## Ge7Si5 (Cm), V_Si^{×} center (site 4 of 5), 36-atom cell, Si-rich
DFT-PBE results
remark: doubtful: it includes the strain energy of another functional's geometry
E_form: 2.23 eV